Simulation summary

With PBEsol, we obtain for Dy2MgTiO6 (space group P21/c) a mass per unit volume of 7.36 g/cm^3 and an E$_{hull}$ (compound itself excluded from the hull) of -4 meV/atom.
With r2SCAN, we obtain for HgSnAs2 (space group I-42d) a mass per unit volume of 6.83 g/cm^3, an E$_{hull}$ (compound itself excluded from the hull) of -9 meV/atom, a cohesive energy of the solid of 2.40 eV atom⁻¹ and a N(E$_{F}$) of 0.01 per eV per atom.
Calculations on Li$_{2}$Ag (space group #191) with r²SCAN+rVV10 yield a mass per unit volume of 4.24 g/cm^3, an E$_{hull}$ (compound itself excluded from the hull) of 10 meV/atom, a cohesive energy of the solid of 2.24 eV atom⁻¹ and a N(E$_{F}$) of 0.33 per eV per atom.
With r²SCAN+rVV10, we obtain for SiSe (space group Cmc21) a mass per unit volume of 3.64 g/cm^3, an E$_{hull}$ (compound itself excluded from the hull) of 47 meV/atom and a cohesive energy of the solid of 4.09 eV atom⁻¹.
With r²SCAN+rVV10, we obtain for Ba$_{5}$Zn$_{6}$ (space group #65) a mass per unit volume of 5.04 g/cm^3, an E$_{hull}$ (compound itself excluded from the hull) of 34 meV/atom, a cohesive energy of the solid of 2.09 eV atom⁻¹ and a N(E$_{F}$) of 0.90 per eV per atom.
Calculations on Sc2Al3 (space group Fdd2) with r2SCAN yield a mass per unit volume of 2.95 g/cm^3, an E$_{hull}$ (compound itself excluded from the hull) of 58 meV/atom, a cohesive energy of the solid of 4.22 eV atom⁻¹ and a N(E$_{F}$) of 0.72 per eV per atom.
Calculations on YCuAl (space group #189) with r2SCAN yield a mass per unit volume of 5.22 g/cm^3, an E$_{hull}$ (compound itself excluded from the hull) of -49 meV/atom, a cohesive energy of the solid of 4.36 eV atom⁻¹ and a N(E$_{F}$) of 0.60 per eV per atom.
With r2SCAN, we obtain for Ti$_{3}$Si (space group #86) a mass per unit volume of 4.35 g/cm^3, an E$_{hull}$ (compound itself excluded from the hull) of 8 meV/atom, a cohesive energy of the solid of 5.21 eV atom⁻¹ and a N(E$_{F}$) of 0.69 per eV per atom.